Ge<sub>3</sub>SeS<sub>2</sub> [C2/m] was studied in r2SCAN+rVV10, where its V/N equals 22 Å³ per atom.

Sr<sub>2</sub>HfTaO<sub>6</sub> [P2<sub>1</sub>/c] was studied in r²SCAN, where its V/N equals 13 Å³ per atom.